rev-vdW-DF2 run on CrPt3S8 in C2/m finished: cell volume per atom = 17.7 A^3/atom